DFT results

rutile SnO2 (P42/mnm), osmium substitutional on tin (Os_Sn), charge +3, spin 1/2, about D2h symmetry; DD-PBE0 on HSE06 geometries; total oxygen spin population: 0.28 electrons; total osmium spin population: 0.67 electrons; total tin spin population: 0.05 electrons
monoclinic ZrO2, strontium substitutional on zirconium (Sr_Zr), q = -1, S = 1/2, approximately C1 symmetry; HSE06 (remark: this charge is never the stable one); total oxygen spin population: 1.01 electrons; total strontium spin population: 0.02 electrons; total zirconium spin population: -0.03 electrons